According to PBEsol, LuPtGa (space group Pnma) (r2SCAN structure, axes b < a < c) has a G/A (ballistic) across (111) of 0.553 ×10¹⁵ S/m². According to LAK, Lu2Ni2In (space group P4/mbm, no. 127) (r2SCAN structure) has a G/A (ballistic) across (001) of 0.493 ×10¹⁵ S/m², a G/A (ballistic) across (100) of 0.388 ×10¹⁵ S/m², a G/A (ballistic) across (110) of 0.407 ×10¹⁵ S/m², a G/A (ballistic) across (101) of 0.509 ×10¹⁵ S/m² and a G/A (ballistic) across (111) of 0.516 ×10¹⁵ S/m².